Simulation summary

When Co6ZrSiGe5 (P-6m2) (+1.5% uniaxial strain along [1-100]) is calculated with DFT-PBEsol, the a is 5.031 Å, the c lattice constant is 7.634 Å, the ρ is 8.373 g/cm³, the mean nearest-neighbour (NN) spacing is 2.402 Å, the shortest Zr nearest-neighbour distance is 2.604 Å and the maximum distance from Zr to its first-shell neighbors is 3.174 Å.